Calculations on the (101) face of GaLa3OS5 (Pnma) (outermost layer LaGaS2, subsurface S) with r2SCAN yield a theoretical band gap energy at the crystal face of 0.12 eV. With r2SCAN, we obtain for the (001) face of SnMgF4 (P-1) (outermost layer Sn, subsurface 2 F) a theoretical band gap energy at the crystal face of 4.05 eV. Calculations on the (100) face of In4Se3 (Pnnm) (outermost layer InSe2, subsurface InSe) with r²SCAN+rVV10 yield a theoretical band gap energy at the crystal face of 0.41 eV. Calculations on the (110) surface of Ti2Si2O7 (C2/m) (ending in 2 O over Ti) with r²SCAN+U yield a theoretical band gap energy at the crystal face of 2.05 eV. Calculations on the (001) face of calcium ferrite-type Al2MgO4 (Pnma) (outermost layer O, subsurface O and Mg) with r2SCAN yield a theoretical band gap energy at the crystal face of 5.27 eV. With r2SCAN, we obtain for the (100) face of Y2P4O13 (C2221) (outermost layer a half layer of O, subsurface 2 O (out of PO2), a half layer of Y2P2O4, P (out of PO2), a half layer of O and O) a theoretical band gap energy at the crystal face of 5.29 eV. Calculations on the (11-20) face of NiSrF6 (R-3m) (outermost layer 2 F, subsurface SrNiF2) with r²SCAN+U yield a theoretical band gap energy at the crystal face of 2.14 eV. Calculations on the (001) face of Al2SeO6 (Pnnm) (outermost layer a half layer of SeO2, subsurface 2 O) with r2SCAN yield a theoretical band gap energy at the crystal face of 2.18 eV. Calculations on the (100) surface of BaVAs2O8 (P21/c) (ending in O over O, O and BaAs) with r²SCAN+U yield a theoretical band gap energy at the crystal face of 2.03 eV. Calculations on the (100) face of Ag2Te4O11 (P-1) (outermost layer O (out of AgTeO4), subsurface a half layer of Ag2Te2, O, O, AgTeO3 (out of AgTeO4) and 3 O) with r2SCAN yield a theoretical band gap energy at the crystal face of 0.00 eV. Calculations on the (100) face of La2CaSe4 (I-42d) (outermost layer a half layer of Ca, subsurface 2 Se) with r²SCAN+rVV10 yield a theoretical band gap energy at the crystal face of 2.15 eV. Calculations on the (101) surface of CuMg2GaS4 (I-42m) (ending in half a plane of Cu over S) with r2SCAN yield a theoretical band gap energy at the crystal face of 2.06 eV. With r2SCAN, we obtain for the (14-50) face of WBi6O12 (R-3) (outermost layer 2 Bi (out of Bi6WO4), subsurface 2 O, 2 O, Bi4WO4 (out of Bi6WO4) and 2 O) a theoretical band gap energy at the crystal face of 2.71 eV. With r2SCAN, we obtain for the (001) face of ziesite (V2Cu2O7) (outermost layer Cu, subsurface O) a theoretical band gap energy at the crystal face of 1.01 eV. With r2SCAN, we obtain for the (100) face of tolovkite (IrSbS) (P213) (outermost layer SbS, subsurface Ir) a theoretical band gap energy at the crystal face of 0.66 eV. With r2SCAN, we obtain for the (130) surface of MgGaF5 (C2221) (ending in F over F and Ga) a theoretical band gap energy at the crystal face of 5.31 eV.